Within PET-OMAD-S (machine-learned potential), Ir6Al2B in Fm-3m is found to have an atomic volume of 13 Å^3/atom.